Simulation summary

r2SCAN with spin-orbit coupling run on MgZnTe2 (I-42d) finished: split-off energy of the valence edge in r2SCAN = 0.841 eV, spin splitting at the valence edge in r2SCAN = 0.000 meV, Rashba coefficient of the valence edge in r2SCAN = 0.00 eV Å, spin splitting at the conduction edge in r2SCAN = 0.000 meV, Rashba coefficient of the conduction edge in r2SCAN = 0.00 eV Å
r2SCAN with spin-orbit coupling run on defect chalcopyrite zinc indium telluride finished: split-off energy of the valence edge in r2SCAN = 0.805 eV, spin splitting at the valence edge in r2SCAN = 1 meV, Rashba coefficient of the valence edge in r2SCAN = 0.18 eV Å, spin splitting at the conduction edge in r2SCAN = 2 meV, Rashba coefficient of the conduction edge in r2SCAN = 0.25 eV Å
r2SCAN with spin-orbit coupling run on Cu2GaAlSe4 (I-4) finished: split-off energy of the valence edge in r2SCAN = 0.123 eV, spin splitting at the valence edge in r2SCAN = 3 meV, Rashba coefficient of the valence edge in r2SCAN = 0.14 eV Å, share of the valence edge's spins on one axis in r2SCAN = 50 %, overall share of the valence edge's spins on one axis in r2SCAN = 50 %
r2SCAN with spin-orbit coupling run on KLi2LaAs2 (P-3m1) finished: split-off energy of the valence edge in r2SCAN = 0.246 eV, spin splitting at the valence edge in r2SCAN = 0.000 meV, Rashba coefficient of the valence edge in r2SCAN = 0.00 eV Å, spin splitting at the conduction edge in r2SCAN = 0.000 meV, Rashba coefficient of the conduction edge in r2SCAN = 0.00 eV Å
r2SCAN with spin-orbit coupling run on Li2ZnGeSe4 (I-4) finished: split-off energy of the valence edge in r2SCAN = 0.383 eV, spin splitting at the valence edge in r2SCAN = 3 meV, Rashba coefficient of the valence edge in r2SCAN = 0.14 eV Å, share of the valence edge's spins on one axis in r2SCAN = 50 %, overall share of the valence edge's spins on one axis in r2SCAN = 50 %
r2SCAN with spin-orbit coupling run on Cu2ZnSiTe4 (I-4) finished: split-off energy of the valence edge in r2SCAN = 0.552 eV, spin splitting at the valence edge in r2SCAN = 1 meV, Rashba coefficient of the valence edge in r2SCAN = 0.11 eV Å, share of the valence edge's spins on one axis in r2SCAN = 50 %, overall share of the valence edge's spins on one axis in r2SCAN = 50 %
r2SCAN with spin-orbit coupling run on CuZn2GaTe4 (I-42m) finished: split-off energy of the valence edge in r2SCAN = 0.622 eV, spin splitting at the valence edge in r2SCAN = 0.000 meV, Rashba coefficient of the valence edge in r2SCAN = 0.07 eV Å, share of the valence edge's spins on one axis in r2SCAN = 50 %, overall share of the valence edge's spins on one axis in r2SCAN = 50 %
r2SCAN with spin-orbit coupling run on Ca3YSb3 (C2) finished: split-off energy of the valence edge in r2SCAN = 0.587 eV, spin splitting at the valence edge in r2SCAN = 11 meV, Rashba coefficient of the valence edge in r2SCAN = 0.43 eV Å, share of the valence edge's spins on one axis in r2SCAN = 95 %, overall share of the valence edge's spins on one axis in r2SCAN = 84 %